DFT results

HSE06 gives Ag1 Au1 O4 Sr2 (C2/m, monoclinic) an E_form of -1.45 eV atom⁻¹.